[r²SCAN+rVV10] CsAuPSe2S [#12]: CBM effective mass = 0.42 m_0
[r²SCAN+rVV10] C12H14FeN4O6 [#2]: CBM effective mass = 1.60 m_0
[r2SCAN meta-GGA] Ag3SF [P21/c]: CBM effective mass = 0.68 m_0
[r2SCAN meta-GGA] RaLaZnRuO6 [Cm]: CBM effective mass = 6.20 m_0